DFT results

| Crystal | Case | Theory | Separation of the boron and chlorine atoms between which the reaction forms a bond [angstrom] | Boron-chlorine bond order from Mayer analysis for the bond that the reaction forms |
|---|---|---|---|---|
| post-reaction complex for the gas-phase ligand metathesis RhHCl2 + BH3 → RhH2Cl + BH2Cl | triplet state | ωB97X-D3(BJ) | 1.88 | 0.92 |